MgPtGe [F-43m] by HSE06, intrinsic part, bands filled at 300 K → spin Hall conductivity (HSE06) 345 ħ/e S/cm, σSH (HSE06, spin ∥ spin current) 0 ħ/e S/cm